Computed values

magnesium germanium nitride (space group P3m1) / PBEsol+D3 / elastic tensor component C44: 46.00 GPa / Hill-averaged Poisson ratio: 0.287 / polycrystalline P-wave velocity: 7.149 km s⁻¹ / shear sound speed (polycrystalline): 3.905 km s⁻¹ / θ_D from elastic constants: 565.3 K